Simulation summary

Mg2SrSi2O7 [C2/c, no. 15] / r2SCAN / magnetic moment 0.00 μB/atom